DFT results

PbBi₂SnO₆ (space group R3) by HLE17 (remark: doubtful) => harmonic average of the effective mass of holes over crystal directions 1.697 m₀
K₂ScInO₄ (space group P2/m) by DFT-PBEsol (remark: doubtful) => harmonic average of the effective mass of holes over crystal directions 1.262 m₀
ZnCd2Al2Te6 (space group P1) by DFT-r2SCAN => harmonic average of the effective mass of holes over crystal directions 0.789 m₀
LuScSi₂O₇ (space group C2) by DFT-PBEsol => harmonic average of the effective mass of holes over crystal directions 3.038 m₀, Voigt–Reuss–Hill shear modulus 68.07 GPa, E_VRH 178.4 GPa, νH 0.311, longitudinal sound velocity vl (polycrystalline) 7.103 km s⁻¹